Relaxed structures from a DFT study of these cases:
- an O vacancy with 2 N in place of 2 O beside it near the interface of monoclinic HfO2(001) on amorphous SiO2
- an O vacancy near the interface of monoclinic HfO2(001) on amorphous SiO2

They can include metastable forms and reference structures, such as a clean host or a free molecule. Learned potentials proposed many of the starting structures, and made any amorphous part.

A periodic cell (Hf50N2O175Si39, charge +3, net moment 1 μB), relaxed in r2SCAN:
266
Lattice="11.4649 0 0 0.1224 11.5557 0 0 0 26.6217" pbc="T T T"
O 0.554 4.055 0.045
O 10.504 1.817 0.108
O 2.906 8.61 0.081
O 7.964 8.821 0.119
O 3.46 11.293 0.094
O 1.192 6.714 0.19
O 6.172 4.124 0.312
O 2.809 2.268 0.514
O 9.672 5.275 0.535
O 0.618 9.292 0.49
O 7.47 0.239 0.635
Hf 5.701 11.374 0.662
O 5.493 6.984 0.761
Hf 3.579 6.753 0.92
Hf 10.029 8.991 0.958
Hf 0.806 2.211 1.202
Hf 7.788 4.467 1.231
Hf 9.151 0.758 1.393
Hf 4.74 3.156 1.363
Hf 2.429 10.069 1.53
Hf 0.162 5.561 1.555
Hf 6.86 7.969 1.666
O 1.222 0.29 1.795
O 8.337 2.666 1.837
O 3.642 4.874 1.765
O 5.886 9.704 1.905
O 10.671 7.335 2.016
O 5.503 1.436 2.387
O 10.164 10.67 2.427
O 0.94 3.754 2.537
O 7.783 6.143 2.465
O 3.321 8.338 2.575
O 10.846 1.724 2.742
O 8.648 8.65 2.736
O 6.332 4.005 2.836
O 1.701 6.254 2.822
O 3.881 10.943 2.785
O 3.543 2.808 3.227
O 10.346 5.08 3.228
O 8.164 0.524 3.296
O 1.26 9.698 3.264
O 5.923 7.551 3.507
Hf 0.359 11.522 3.638
Hf 7.168 2.261 3.669
Hf 2.653 4.589 3.663
Hf 9.535 6.94 3.689
Hf 4.872 9.321 3.73
Hf 4.005 1.024 4.016
Hf 10.887 3.323 4.127
Hf 6.357 5.662 4.149
Hf 1.808 7.912 4.106
Hf 8.709 10.279 4.096
O 1.973 0.712 4.457
O 4.358 5.349 4.493
O 6.699 10.005 4.479
O 8.888 2.969 4.555
O 11.269 7.524 4.589
O 5.893 1.27 5.065
O 1.332 3.591 5.101
O 8.251 5.885 5.121
O 10.584 10.507 5.096
O 3.685 8.199 5.176
O 11.171 1.425 5.335
O 6.628 3.732 5.409
O 2.095 6.043 5.416
O 8.988 8.352 5.384
O 4.404 10.678 5.36
O 3.63 2.035 5.912
O 10.526 4.374 5.947
O 1.409 8.99 5.922
O 8.323 11.309 5.965
O 5.997 6.563 6.069
Hf 1.627 1.704 6.255
Hf 8.518 4.014 6.331
Hf 3.976 6.32 6.341
Hf 10.899 8.607 6.322
Hf 6.323 10.95 6.275
Hf 9.96 0.389 6.731
Hf 5.356 2.698 6.714
Hf 0.798 5.043 6.731
Hf 7.749 7.312 6.749
Hf 3.166 9.611 6.734
O 6.775 9.101 7.103
O 4.409 4.487 7.166
O 11.362 6.838 7.248
O 2.275 11.447 7.168
O 9.099 2.252 7.278
O 6.278 1.026 7.713
O 1.665 3.352 7.72
O 10.953 10.245 7.729
O 8.617 5.637 7.763
O 4.067 7.922 7.797
O 0.153 1.26 7.89
O 4.833 10.497 7.94
O 7.058 3.588 8.009
O 2.487 5.896 8.034
O 9.396 8.186 8.046
O 2.024 9.211 8.519
O 8.906 0.046 8.612
O 4.256 2.339 8.58
O 11.123 4.679 8.591
O 6.729 7.011 8.708
Hf 7.919 1.811 8.922
Hf 3.365 4.168 8.935
Hf 5.784 8.795 8.895
Hf 1.155 11.037 8.866
Hf 10.235 6.483 9.012
Hf 4.714 0.516 9.323
Hf 0.153 2.881 9.269
Hf 7.143 5.165 9.403
Hf 2.581 7.481 9.391
Hf 9.468 9.775 9.409
O 7.487 9.57 9.741
O 5.141 4.834 9.86
O 0.585 7.059 9.925
O 2.891 11.518 9.962
O 9.684 2.098 10.193
O 6.583 0.798 10.301
O 0.542 1.036 10.293
O 2.003 3.115 10.28
O 8.999 5.326 10.368
O 4.497 7.703 10.428
O 11.325 10.128 10.41
O 7.384 3.247 10.541
O 5.228 10.156 10.477
O 2.88 5.536 10.614
O 9.705 7.921 10.728
O 4.289 1.517 11.145
O 2.231 8.875 11.133
O 11.235 3.832 11.217
O 9.083 10.816 11.35
Hf 2.236 1.36 11.419
O 6.755 6.054 11.544
Hf 10.534 0.49 11.561
Hf 9.184 3.665 11.644
Hf 4.763 5.808 11.634
Hf 0.165 8.172 11.583
Hf 7.096 10.472 11.607
Hf 6.112 2.188 11.818
Hf 4.012 9.217 11.789
Hf 1.505 4.604 12.002
Hf 8.376 7.056 12.408
O 7.314 8.717 12.368
O 5.008 3.875 12.48
O 1.519 6.802 12.462
N 0.767 0.636 12.812
O 2.527 2.941 12.802
O 7.179 0.658 12.906
O 9.61 1.747 12.941
O 4.041 7.619 13.028
O 5.181 10.649 12.95
O 7.548 3.079 13.087
O 9.313 4.998 13.116
O 10.502 7.11 13.095
O 0.532 9.402 13.147
O 3.275 5.316 13.309
O 4.777 1.71 13.602
Si 3.942 3.216 13.565
O 0.436 4.811 13.621
Si 2.703 6.814 13.574
Si 8.173 1.716 13.724
Si 10.573 5.648 13.945
N 1.305 9.878 14.083
Si 4.887 0.149 14.19
Si 0.53 0.014 14.341
O 8.142 7.031 14.368
O 10.604 11.107 14.801
O 3.589 11.267 14.794
O 2.183 7.408 14.992
O 3.751 3.488 15.099
O 8.053 1.607 15.322
O 5.926 0.191 15.404
O 10.435 5.513 15.54
Si 1.508 8.786 15.503
O 8.854 9.261 15.573
O 1.274 0.509 15.697
Si 8.216 7.759 15.8
O 11.416 8.779 15.875
Si 10.253 9.954 15.942
Si 2.743 11.277 16.18
Si 6.723 1.327 16.27
O 5.866 2.698 16.421
O 6.733 7.842 16.395
Si 4.511 3.596 16.519
O 2.393 9.704 16.481
O 4.746 5.174 16.73
O 9.076 7.039 16.985
Si 10.289 5.976 17.095
O 3.385 0.427 17.375
O 10.287 10.598 17.398
O 3.449 3.05 17.593
O 0.197 6.705 17.555
O 4.535 7.712 17.63
O 7.067 0.75 17.723
Si 6.048 8.302 17.78
O 6.269 9.887 17.846
Si 4.192 6.145 17.918
O 2.612 5.989 18.085
O 10.046 4.8 18.21
Si 3.06 1.695 18.369
O 1.498 1.61 18.71
Si 6.993 11.028 18.737
Si 1.237 6.449 18.775
Si 10.081 10.653 19.013
O 4.984 5.645 19.228
O 6.64 7.679 19.162
O 8.477 10.644 19.279
O 10.688 0.43 19.534
O 4.033 1.62 19.622
O 1.451 7.805 19.602
Si 10.733 4.456 19.683
O 0.653 5.295 19.732
O 10.815 9.398 19.734
Si 0.378 1.501 19.888
O 11.078 2.909 19.928
O 5.958 11.271 19.946
Si 6.145 6.414 20.047
O 7.394 5.447 20.315
Si 0.762 8.989 20.442
O 1.814 10.23 20.443
Si 4.843 0.741 20.705
O 9.809 4.884 20.933
O 1.177 1.077 21.254
O 5.871 1.707 21.47
O 5.466 6.805 21.474
O 3.673 0.037 21.608
Si 8.338 5.007 21.555
Si 2.188 11.302 21.62
O 5.24 4.174 21.972
O 0.524 8.547 21.989
O 7.772 3.581 22.14
Si 6.272 2.982 22.353
Si 5.044 5.676 22.556
O 8.304 6.172 22.707
O 1.697 10.634 23.037
O 3.551 5.792 23.099
Si 0.745 9.333 23.388
O 6.076 2.437 23.88
O 6.002 5.802 23.859
Si 7.396 6.567 24.003
O 10.777 9.768 23.98
O 10.141 0.669 24.334
O 7.127 8.132 24.271
O 11.239 2.958 24.41
O 1.726 4.637 24.357
Si 3.238 5.128 24.547
O 8.282 10.396 24.516
O 3.548 1.389 24.581
O 1.357 8.385 24.559
O 10.725 5.478 24.755
Si 9.814 10.74 24.809
Si 4.83 2.389 24.882
O 4.159 3.847 24.947
Si 0.345 4.329 25.05
Si 11.1 1.588 25.201
O 8.147 5.989 25.333
Si 7.288 9.38 25.295
O 1.138 1.059 25.692
O 3.474 6.174 25.705
O 5.951 10.155 25.733
Si 9.697 6.182 25.773
Si 2.778 1.064 25.969
O 10.154 7.691 26.017
Si 1.406 8.193 26.158
O 5.239 1.788 26.364
O 9.983 10.75 26.439

A periodic cell (Hf50N2O175Si39, charge +1, net moment 1 μB), relaxed in r2SCAN:
266
Lattice="11.4649 0 0 0.1224 11.5557 0 0 0 26.6217" pbc="T T T"
O 10.503 1.822 0.115
O 0.557 4.062 0.051
O 2.89 8.617 0.086
O 7.954 8.824 0.129
O 3.458 11.296 0.095
O 1.169 6.721 0.182
O 6.162 4.136 0.303
O 2.798 2.271 0.518
O 9.674 5.277 0.545
O 0.604 9.299 0.499
O 7.466 0.229 0.645
Hf 5.691 11.382 0.691
O 5.462 6.992 0.782
Hf 3.548 6.759 0.959
Hf 10.014 9.001 0.979
Hf 0.798 2.214 1.222
Hf 7.774 4.472 1.235
Hf 9.14 0.767 1.411
Hf 4.74 3.168 1.382
Hf 2.419 10.076 1.545
Hf 0.153 5.568 1.575
Hf 6.84 7.968 1.684
O 1.208 0.296 1.79
O 8.32 2.667 1.815
O 3.626 4.869 1.759
O 5.872 9.708 1.905
O 10.652 7.34 2.01
O 5.493 1.431 2.377
O 10.15 10.671 2.419
O 0.931 3.757 2.544
O 7.769 6.145 2.464
O 3.309 8.345 2.573
O 10.833 1.727 2.749
O 8.632 8.653 2.742
O 6.314 4.007 2.824
O 1.71 6.265 2.803
O 3.873 10.95 2.786
O 3.556 2.825 3.245
O 10.357 5.101 3.243
O 8.165 0.539 3.312
O 1.256 9.713 3.271
O 5.915 7.562 3.517
Hf 7.152 2.272 3.684
Hf 2.638 4.596 3.687
Hf 9.517 6.95 3.712
Hf 0.348 11.533 3.66
Hf 4.856 9.33 3.751
Hf 3.99 1.029 4.037
Hf 10.876 3.33 4.149
Hf 1.789 7.916 4.124
Hf 8.686 10.28 4.114
Hf 6.341 5.666 4.168
O 1.955 0.745 4.435
O 8.869 3.022 4.504
O 4.342 5.37 4.477
O 6.675 10.015 4.474
O 11.246 7.546 4.572
O 5.885 1.282 5.054
O 1.327 3.603 5.104
O 8.238 5.901 5.12
O 10.57 10.52 5.083
O 3.665 8.216 5.168
O 11.159 1.435 5.351
O 6.609 3.744 5.389
O 2.076 6.051 5.4
O 8.968 8.361 5.394
O 4.388 10.694 5.365
O 3.615 2.007 5.929
O 1.382 8.967 5.922
O 10.513 4.346 5.968
O 8.304 11.253 5.98
O 5.979 6.555 6.074
Hf 1.608 1.703 6.288
Hf 8.494 4.02 6.334
Hf 10.87 8.606 6.349
Hf 6.298 10.937 6.31
Hf 3.948 6.323 6.362
Hf 9.93 0.386 6.741
Hf 5.342 2.706 6.724
Hf 3.13 9.623 6.746
Hf 0.793 5.036 6.761
Hf 7.718 7.327 6.788
O 8.975 2.192 7.134
O 4.371 4.483 7.134
O 6.725 9.096 7.119
O 2.18 11.426 7.103
O 11.317 6.824 7.216
O 6.234 1.013 7.687
O 1.672 3.332 7.714
O 10.911 10.242 7.715
O 8.597 5.629 7.766
O 4.034 7.928 7.776
O 0.129 1.259 7.946
O 7.035 3.602 7.989
O 2.465 5.897 8.011
O 4.796 10.491 7.964
O 9.369 8.184 8.066
O 2.006 9.245 8.497
O 8.893 0.068 8.622
O 4.299 2.38 8.594
O 11.173 4.685 8.608
O 6.712 7.027 8.709
Hf 7.918 1.848 8.912
Hf 3.332 4.165 8.948
Hf 1.105 11.057 8.892
Hf 10.23 6.472 9.031
Hf 5.702 8.786 8.958
Hf 4.714 0.542 9.331
Hf 0.153 2.868 9.345
Hf 7.134 5.174 9.416
Hf 2.55 7.512 9.409
Hf 9.41 9.799 9.433
O 2.714 0.131 9.783
O 5.121 4.89 9.813
O 7.42 9.561 9.759
O 9.639 2.462 9.853
O 0.552 7.064 9.879
O 6.622 0.799 10.282
O 2.031 3.072 10.303
O 8.992 5.35 10.389
O 4.436 7.706 10.389
O 11.307 10.034 10.354
O 0.406 0.95 10.487
O 7.341 3.274 10.537
O 5.145 10.184 10.544
O 2.846 5.523 10.579
O 9.693 7.888 10.751
O 2.137 8.849 11.06
O 4.336 1.486 11.168
O 11.272 3.84 11.249
O 9.081 10.754 11.359
Hf 2.275 1.26 11.538
O 6.75 6.094 11.509
Hf 9.231 3.617 11.59
Hf 4.747 5.91 11.56
Hf 0.158 8.142 11.6
Hf 7.079 10.432 11.65
Hf 6.153 2.172 11.807
Hf 3.788 9.525 11.9
Hf 10.92 11.55 11.91
Hf 1.562 4.561 12.007
O 5.082 3.893 12.414
O 1.506 6.79 12.404
Hf 8.412 7.011 12.388
O 7.423 8.705 12.411
O 9.665 1.601 12.768
O 2.629 2.955 12.826
O 7.21 0.618 12.905
O 0.302 9.713 12.938
N 0.895 0.778 13.032
O 3.948 7.808 13.011
O 7.666 3.025 13.051
O 9.379 4.968 13.079
O 5.277 10.634 13.053
O 3.357 5.416 13.216
O 10.539 7.102 13.152
Si 4.066 3.237 13.526
Si 2.703 6.875 13.505
Si 8.283 1.641 13.642
O 4.875 1.734 13.638
O 0.505 4.803 13.644
Si 10.619 5.613 13.936
N 1.435 9.874 13.9
Si 4.979 0.173 14.236
O 8.144 6.97 14.369
Si 0.815 11.494 14.442
O 10.69 11.127 14.823
O 2.083 7.329 14.927
O 3.71 11.37 14.934
O 3.988 3.681 15.03
O 8.201 1.569 15.261
Si 1.458 8.78 15.292
O 6.055 0.192 15.423
O 10.438 5.453 15.536
O 8.86 9.257 15.514
Si 8.239 7.748 15.764
O 11.406 8.751 15.817
O 1.334 0.366 15.869
Si 10.273 9.931 15.89
Si 6.885 1.325 16.232
O 2.463 9.546 16.318
Si 2.825 11.13 16.257
O 6.033 2.702 16.399
O 6.772 7.838 16.412
Si 4.65 3.557 16.488
O 4.863 5.088 16.921
O 9.113 7.049 16.962
Si 10.302 5.96 17.068
O 3.53 2.823 17.378
O 10.268 10.53 17.375
O 0.212 6.671 17.547
O 3.366 0.174 17.58
O 7.203 0.741 17.698
O 4.578 7.677 17.657
Si 6.084 8.292 17.789
O 6.304 9.882 17.865
Si 4.219 6.123 17.991
O 2.635 5.943 18.097
O 10.036 4.799 18.209
Si 3.097 1.606 18.334
O 1.534 1.674 18.689
Si 7.05 11.039 18.716
Si 1.249 6.42 18.759
Si 10.109 10.627 18.981
O 6.663 7.688 19.192
O 8.512 10.632 19.305
O 4.93 5.71 19.377
O 10.739 0.411 19.462
O 4.056 1.686 19.609
O 1.466 7.769 19.606
Si 10.729 4.446 19.671
O 0.655 5.272 19.726
O 10.842 9.386 19.732
Si 0.4 1.502 19.84
O 11.062 2.891 19.914
O 6.002 11.341 19.907
Si 6.156 6.456 20.112
O 7.394 5.462 20.346
Si 0.786 8.967 20.432
O 1.847 10.202 20.424
Si 4.863 0.78 20.672
O 9.811 4.873 20.935
O 1.191 1.06 21.209
O 5.866 1.737 21.48
O 3.694 0.043 21.555
Si 8.347 5.011 21.573
O 5.534 6.858 21.564
Si 2.209 11.293 21.584
O 5.251 4.208 21.995
O 0.545 8.545 21.986
O 7.776 3.586 22.159
Si 6.269 3.004 22.372
Si 5.063 5.704 22.602
O 8.314 6.169 22.733
O 1.722 10.636 23.009
O 3.563 5.827 23.123
Si 0.757 9.348 23.38
O 6.068 2.451 23.893
O 6.016 5.792 23.909
Si 7.405 6.573 24.03
O 10.786 9.801 23.95
O 10.129 0.685 24.34
O 7.125 8.137 24.284
O 11.246 2.964 24.419
O 1.717 4.66 24.351
O 8.287 10.389 24.512
O 3.542 1.399 24.589
Si 3.229 5.149 24.565
O 1.353 8.408 24.563
O 10.718 5.48 24.763
Si 9.816 10.746 24.809
Si 4.821 2.401 24.897
O 4.145 3.858 24.937
Si 0.345 4.338 25.063
Si 11.098 1.593 25.212
Si 7.285 9.39 25.311
O 8.152 5.996 25.358
O 1.134 1.049 25.681
O 3.458 6.184 25.729
O 5.951 10.173 25.735
Si 9.704 6.193 25.792
Si 2.771 1.067 25.978
O 10.148 7.709 26.009
Si 1.391 8.204 26.166
O 5.233 1.8 26.371
O 9.985 10.75 26.432

A periodic cell (Hf50N2O175Si39, charge +2, net moment 2 μB), relaxed in r2SCAN:
266
Lattice="11.4649 0 0 0.1224 11.5557 0 0 0 26.6217" pbc="T T T"
O 0.531 4.077 0.036
O 10.481 1.835 0.089
O 2.881 8.637 0.083
O 7.936 8.843 0.113
O 3.437 11.313 0.088
O 1.177 6.729 0.203
O 6.12 4.154 0.296
O 2.773 2.287 0.506
O 9.646 5.288 0.541
O 0.587 9.305 0.495
O 7.443 0.251 0.62
O 5.467 7.002 0.746
Hf 5.672 11.395 0.652
Hf 3.554 6.774 0.914
Hf 9.994 9.015 0.957
Hf 0.772 2.233 1.197
Hf 7.737 4.495 1.216
Hf 9.117 0.789 1.381
Hf 4.7 3.183 1.368
Hf 2.395 10.093 1.533
Hf 0.127 5.581 1.563
Hf 6.82 7.994 1.665
O 1.181 0.311 1.776
O 8.287 2.69 1.802
O 3.593 4.9 1.752
O 5.836 9.726 1.887
O 10.63 7.357 2.007
O 5.46 1.451 2.372
O 10.119 10.694 2.398
O 0.9 3.772 2.531
O 7.742 6.164 2.457
O 3.277 8.351 2.568
O 10.803 1.749 2.729
O 8.606 8.671 2.727
O 6.283 4.029 2.817
O 1.652 6.271 2.833
O 3.835 10.962 2.788
O 3.515 2.842 3.226
O 10.32 5.116 3.235
O 8.131 0.558 3.285
O 1.224 9.727 3.26
O 5.878 7.576 3.494
Hf 0.319 11.551 3.631
Hf 7.123 2.29 3.66
Hf 2.608 4.616 3.674
Hf 9.489 6.965 3.692
Hf 4.822 9.343 3.732
Hf 3.961 1.049 4.014
Hf 10.844 3.351 4.127
Hf 6.308 5.687 4.149
Hf 1.76 7.933 4.109
Hf 8.656 10.303 4.079
O 1.924 0.763 4.429
O 8.837 3.039 4.502
O 4.309 5.388 4.48
O 6.643 10.027 4.459
O 11.218 7.552 4.577
O 5.851 1.301 5.045
O 10.53 10.543 5.049
O 1.29 3.629 5.093
O 8.203 5.919 5.115
O 3.636 8.232 5.171
O 11.128 1.461 5.328
O 6.572 3.765 5.385
O 2.049 6.075 5.42
O 8.936 8.378 5.385
O 4.356 10.708 5.358
O 3.581 2.049 5.907
O 1.354 9.001 5.915
O 8.265 11.293 5.941
O 10.482 4.381 5.962
O 5.948 6.585 6.062
Hf 1.577 1.738 6.258
Hf 8.461 4.052 6.317
Hf 10.843 8.627 6.323
Hf 6.269 10.956 6.277
Hf 3.923 6.355 6.351
Hf 9.889 0.418 6.69
Hf 5.306 2.725 6.702
Hf 0.752 5.073 6.75
Hf 3.099 9.645 6.735
Hf 7.693 7.34 6.769
O 8.95 2.232 7.135
O 4.345 4.512 7.14
O 6.703 9.118 7.111
O 2.177 11.465 7.107
O 11.312 6.873 7.252
O 6.192 1.038 7.678
O 1.627 3.374 7.704
O 10.874 10.284 7.653
O 8.568 5.656 7.77
O 4 7.95 7.792
O 0.089 1.294 7.917
O 4.769 10.51 7.949
O 6.996 3.624 7.985
O 2.437 5.935 8.038
O 9.337 8.199 8.058
O 1.974 9.268 8.514
O 8.832 0.09 8.561
O 4.229 2.381 8.583
O 11.135 4.733 8.622
O 6.658 7.032 8.704
Hf 7.875 1.869 8.884
Hf 3.313 4.207 8.921
Hf 5.674 8.8 8.925
Hf 1.058 11.088 8.85
Hf 10.22 6.528 9.059
Hf 4.696 0.543 9.295
Hf 0.079 2.901 9.301
Hf 7.106 5.193 9.401
Hf 2.492 7.535 9.42
Hf 9.371 9.832 9.358
O 7.384 9.563 9.734
O 2.692 0.09 9.839
O 5.088 4.888 9.822
O 9.594 2.464 9.855
O 0.539 7.11 9.957
O 11.254 10.098 10.216
O 6.561 0.81 10.271
O 1.985 3.124 10.272
O 8.959 5.369 10.386
O 0.392 1.011 10.455
O 7.291 3.282 10.536
O 4.4 7.731 10.456
O 5.103 10.165 10.533
O 2.819 5.553 10.616
O 9.681 7.923 10.787
O 4.284 1.496 11.145
O 2.144 8.931 11.149
O 8.997 10.852 11.233
Hf 2.263 1.408 11.349
O 11.243 3.833 11.251
O 6.719 6.086 11.527
Hf 9.192 3.655 11.572
Hf 4.734 5.829 11.609
Hf 7.029 10.447 11.599
Hf 0.127 8.217 11.723
Hf 6.134 2.164 11.82
Hf 10.795 11.534 11.804
Hf 3.891 9.246 11.917
Hf 1.503 4.619 12.019
Hf 8.381 7.042 12.395
O 7.356 8.73 12.396
O 5.026 3.844 12.454
O 1.533 6.867 12.563
O 11.346 9.895 12.745
O 9.706 1.563 12.831
O 2.524 2.93 12.806
O 7.201 0.619 12.888
N 1.09 0.543 12.977
O 7.674 3.004 13.021
O 4.086 7.572 13.027
O 5.177 10.643 12.993
O 9.343 4.983 13.068
O 10.51 7.11 13.187
O 3.288 5.283 13.267
Si 3.963 3.195 13.547
Si 8.293 1.629 13.646
O 4.781 1.679 13.623
O 0.456 4.818 13.647
Si 2.758 6.777 13.624
Si 10.565 5.615 13.96
N 1.951 9.742 14.08
Si 4.978 0.134 14.246
O 8.119 6.951 14.366
Si 0.951 11.19 14.416
O 10.857 10.998 14.917
O 3.838 3.531 15.075
O 2.369 7.239 15.118
O 3.844 11.193 15.077
O 6.137 0.194 15.345
O 8.219 1.606 15.26
O 10.395 5.395 15.55
Si 1.744 8.698 15.489
O 9.031 9.132 15.503
O 1.449 0.291 15.788
Si 8.273 7.701 15.779
O 0.164 8.654 15.792
Si 10.437 9.782 15.932
Si 6.889 1.34 16.212
O 5.999 2.699 16.344
O 6.809 7.897 16.397
Si 2.895 11.106 16.374
Si 4.618 3.557 16.486
O 2.56 9.522 16.629
O 4.826 5.125 16.777
O 9.086 6.957 16.99
Si 10.285 5.878 17.099
O 10.38 10.329 17.428
O 3.572 2.918 17.517
O 3.408 0.271 17.642
O 0.205 6.587 17.55
O 4.604 7.676 17.622
O 7.186 0.76 17.678
Si 6.1 8.309 17.779
Si 4.241 6.119 17.928
O 6.284 9.903 17.864
O 2.659 5.955 18.101
O 10.032 4.721 18.237
Si 3.11 1.677 18.424
O 1.534 1.723 18.72
Si 7.049 11.057 18.704
Si 1.251 6.361 18.766
Si 10.129 10.568 19.006
O 6.682 7.687 19.17
O 5.017 5.647 19.26
O 8.521 10.639 19.258
O 10.772 0.367 19.42
O 1.411 7.714 19.616
O 4.038 1.724 19.72
Si 10.736 4.39 19.703
O 0.686 5.181 19.712
O 10.804 9.357 19.845
Si 0.4 1.469 19.858
O 6.01 11.37 19.896
O 11.026 2.834 19.983
Si 6.181 6.428 20.06
O 7.429 5.461 20.335
O 1.851 10.133 20.443
Si 0.773 8.912 20.471
Si 4.87 0.765 20.716
O 9.836 4.873 20.96
O 1.199 0.999 21.211
O 5.497 6.818 21.486
O 5.885 1.687 21.552
Si 8.362 5.011 21.578
Si 2.22 11.236 21.59
O 3.829 11.535 21.566
O 5.252 4.18 21.969
O 0.559 8.481 22.023
O 7.782 3.587 22.162
Si 6.281 2.996 22.385
Si 5.048 5.682 22.552
O 8.312 6.173 22.733
O 1.727 10.599 23.022
O 3.548 5.804 23.078
Si 0.754 9.32 23.392
O 6.075 2.494 23.924
O 5.993 5.801 23.863
Si 7.382 6.575 24.014
O 10.784 9.792 23.953
O 10.123 0.685 24.315
O 1.691 4.698 24.342
O 7.106 8.14 24.27
O 11.238 2.974 24.397
Si 3.211 5.165 24.534
O 8.278 10.393 24.491
O 3.534 1.412 24.578
O 1.34 8.382 24.577
O 10.682 5.483 24.754
Si 9.808 10.75 24.788
Si 4.805 2.424 24.894
O 4.111 3.872 24.94
Si 0.321 4.352 25.044
Si 11.083 1.602 25.186
Si 7.271 9.398 25.285
O 8.114 6.001 25.357
O 1.118 1.064 25.67
O 3.452 6.217 25.685
O 5.937 10.185 25.709
Si 9.67 6.196 25.783
Si 2.754 1.082 25.962
O 10.128 7.707 26.009
Si 1.382 8.208 26.174
O 5.206 1.815 26.371
O 9.968 10.762 26.415
